First-principles data

m-ZrO$_2$, defect pair of Zr-site Ti and Zr-site Ga, charge 0, spin 1/2, about C1 symmetry, nucleus: O with 1 Ti at 2.08 Å and 3 Zr at 2.19 to 2.38 Å, 2.47 Å from the atom with the most spin; HSE06 (remark: a lower, rearranged state exists); ¹⁷O isotropic hyperfine coupling constant: -22.0 MHz; A$_{dip}$(¹⁷O) (A∥ = A$_{iso}$ + 2A_dip): -12.3 MHz; atomic spin population (Voronoi partitioning): 0.070 electrons; site-projected net spin of s character (PAW sphere): 0.003 electrons; p-projected spin magnetization within the atom's PAW sphere: 0.063 electrons
alpha-Al2O3 in R-3c, La on Al's site next to Y on Al's site, charge -1, spin 1/2, about C1 symmetry, nucleus: O with 3 Al at 1.78 to 1.97 Å and 1 La at 2.18 Å, 3.19 Å from the atom with the most spin; PBEsol on HSE06 geometries; ¹⁷O isotropic hyperfine coupling constant: -59.6 MHz; A$_{dip}$(¹⁷O) (A∥ = A$_{iso}$ + 2A_dip): -5.35 MHz; quadrupolar coupling constant χ of oxygen-17: 3.61 MHz; atomic spin population (Voronoi partitioning): 0.089 electrons
ferroelectric orthorhombic HfO$_2$, defect pair of O-site N and O-site N, charge +3, spin 1/2, on the O site with 3 Hf at a mean 2.10 Å and the O site with 4 Hf at a mean 2.18 Å, about C1 symmetry, nucleus: O with 4 Hf at 2.14 to 2.28 Å, 4.39 Å from the atom with the most spin; r2SCAN on HSE06 geometries (remark: the electron may be partly the host's own; in a test radical the isotropic part was over 25% off the all-electron value); ¹⁷O isotropic hyperfine coupling constant: -3.45 MHz; A$_{dip}$(¹⁷O) (A∥ = A$_{iso}$ + 2A_dip): -1.46 MHz
HfZrO4 in Pc, Al on Hf's site next to N on O's site, polar orthorhombic phase, Hf and Zr in alternate (001) planes, charge -1, spin 1/2, on the O site with 2 Hf and 1 Zr at a mean 2.11 Å, about C1 symmetry, nucleus: O with 1 Hf at 2.02 Å and 2 Zr at 2.02 to 2.12 Å, 2.9 Å from the atom with the most spin; HSE06 (remark: this charge is never the stable one); ¹⁷O isotropic hyperfine coupling constant: -7.16 MHz; A$_{dip}$(¹⁷O) (A∥ = A$_{iso}$ + 2A_dip): -2.73 MHz; quadrupolar coupling constant χ of oxygen-17: -0.95 MHz; η$_Q$: 0.83; atomic spin population (Voronoi partitioning): 0.016 electrons; site-projected net spin of s character (PAW sphere): 0.001 electrons
alpha-quartz SiO2 in P3221, P on Si's site next to Sn on Si's site, charge 0, spin 1/2, about C1 symmetry, nucleus: O with 1 Si at 1.59 Å and 1 Sn at 1.97 Å, 1.97 Å from the atom with the most spin; PBEsol on HSE06 geometries; ¹⁷O isotropic hyperfine coupling constant: -57.6 MHz; A$_{dip}$(¹⁷O) (A∥ = A$_{iso}$ + 2A_dip): -4.67 MHz; quadrupolar coupling constant χ of oxygen-17: -5.21 MHz; atomic spin population (Voronoi partitioning): 0.034 electrons